* LiScS2 in P-3m1: r²SCAN static dielectric constant 19.0
* Pb2SnCl6 in P2_1/c, no. 14: r²SCAN+rVV10 calculated band gap 3.68 eV
* MgZn(SeCN)4 in P1: r²SCAN formation energy 0.01 eV/atom
* Hf6FeSb2 in P-62m, no. 189: r²SCAN formation energy -0.44 eV/atom
* CsZn4P3 in P4/mmm, no. 123: r²SCAN, averaged at 300 K mean hole mass 0.65 mₑ
* Ge3(BO3)N3 in P6_3/m, no. 176, temperature: 300: Boltzmann equation in r²SCAN mean lattice thermal conductivity at 300 K by the Boltzmann equation in r2SCAN 17.19 W/(m K)
* Rb2(NO2)I in Cm, no. 8: r²SCAN+rVV10 volume 29.5 Å³/atom
* PdPt3S4 in Cmmm: r²SCAN magnetic moment 0.00 μB/atom
* Rb2PdI6 in I4/mmm, no. 139: r²SCAN, of the electrons alone, at long wavelengths birefringence 1.887, refractive index 3.200
* K2O2 in Cmce, no. 64: r²SCAN+rVV10 calculated least direct gap 2.99 eV
* TcSb in P2_13, no. 198: r²SCAN formation energy 0.12 eV/atom
* BiSbSeS2 in R3m, no. 160: r²SCAN+rVV10 (remark: without LO-TO splitting) highest zone-center phonon 269 cm-1
* BiI2Cl in C2/m, no. 12: r²SCAN+D4 formation energy -0.72 eV/atom
* LiScCdP2 in P3m1: r²SCAN+rVV10 lowest optical vibration at Γ 110 cm⁻¹, highest vibration at Γ, with the longitudinal shift 429 cm⁻¹
* Li2RuSi in P4/nmm, no. 129: r²SCAN formation energy -0.46 eV/atom
* ZrNBr in R-3m, no. 166: r²SCAN+D4 (remark: without LO-TO splitting) highest zone-center phonon 624 cm-1